Simulation summary

We ran r2SCAN on SrLaGe4 (P6/mmm) (1 + 1 superlattice) (remark: doubtful: it includes the strain energy of another functional's geometry) and found that its enthalpy of formation is -0.57 eV/atom. When Al2 As1 P1 (P3m1, #156) (superlattice with a 3 + 3 repeat) is calculated with PBEsol, the average electron effective mass is 0.38 m_e. We ran PBEsol on Cd1 Hg2 Mg2 Te6 Zn1 (Pmm2, #25) (superlattice with a 1 + 1 repeat) and found that its cell volume per atom is 33.0 Å^3/atom. We ran MACE-MPA-0 (machine-learned potential) on Cd4TeSSe2 (P3m1) (1 + 1 superlattice) and found that its stiffness matrix element C44 is 11.84 GPa, its Poisson's ratio νH in the Hill approximation is 0.346, its polycrystalline longitudinal elastic wave velocity vl is 3.333 km s⁻¹, its polycrystalline transverse sound velocity is 1.618 km s⁻¹ and its Debye temperature derived from elastic moduli is 172.6 K. We ran revPBE on Mo1 W3 (P2/m, #10) and found that its average DOS within approximately ±0.4 eV of the Fermi level is 0.510 states/eV per atom. When I6 Mg1 Sn2 (P-31m, #162) is calculated with PET-OMat-S+D3(BJ) (machine-learned potential), the Voigt–Reuss–Hill shear modulus is 10.03 GPa, the Young's modulus (Voigt–Reuss–Hill average) is 26.75 GPa, the stiffness matrix element C11 is 37.35 GPa, the stiffness matrix element C12 is 19.02 GPa, the stiffness matrix element C13 is 22.58 GPa and the stiffness matrix element C33 is 37.96 GPa. When Al4 As1 P3 (Amm2, #38) is calculated with HSE06@PBE, the calculated electronic band gap is 2.04 eV. We ran MACE-MPA-0 (machine-learned potential) on Ni1 Pt1 Zn2 (Pmmm, #47) and found that its Voigt–Reuss–Hill shear modulus is 58.33 GPa, its Young's modulus (Voigt–Reuss–Hill average) is 155.1 GPa and its highest Γ-point phonon frequency of the simulation cell is 202.4 cm^-1.